According to r2SCAN+rVV10, the copper beryllium sulfide CuBe3S4 [P-4m2] has an average volume per atom of 15 Å³ per atom.

According to r2SCAN+D4, SO3Cl5P [Cm] has an average volume per atom of 28 Å³ per atom.

According to DFT (PBE), GeF2 [P4_12_12] has a formation energy from the elements of -2.1 eV atom⁻¹. As measured, GeF2 (P212121) has a formation enthalpy of -2.274 eV/atom (single crystal, 298 K, fluorine bomb calorimetry).

At the DFT (r2SCAN) level, RbXeF7 [Cm] shows an average volume per atom of 17 Å³ per atom.